[HSE] RuNb2Te4 (C2/m), (110) surface plane, 3.5 Å thick (remark: doubtful: it includes the strain energy of another functional's geometry): surface energy = 0.85 J/m²
[HSE] Al4Ni3Ru (Cmmm): D(E) averaged from about 0.4 eV below to about 0.4 eV above EF = 0.299 states/eV per atom